Simulation summary

O segregated to the coincidence interface between Ru(0001) and TiN(001), most stable site, solute coverage 1 atom per 1.01 nm², 16:11 coincidence cell, 4.3° rotation, TiN strained 3.1% and -0.2%; r2SCAN (remark: an idealized interface, with no sites tried inside the TiN); shortest O-Ti distance from the solute 1.88 Å; shortest O-Ru distance from the solute 2.04 Å; shortest O-N distance from the solute 2.59 Å; Bader charge of the O solute -1.07 e; Voronoi volume of the O solute 12.2 Å³